Formula  Symmetry  Case  Theory  Result
ZrTiSn2Se2  P4mm  -  revTPSS  DOS within ~0.2 eV of EF 0.388 states/eV per atom
InGaPSb  Pmmm  in the InGaAsSb lattice  vdW-DF3-opt2  DOS within ~0.2 eV of EF 0.504 states/eV per atom; mean Fermi velocity ⟨vF⟩ 6.873 10⁵ m/s
PbCdS2  P3m1  -  rSCAN  heat of formation -0.6 eV per atom
LaAuCu4  F-43m  -  LDA  theoretical Eg 0.0 eV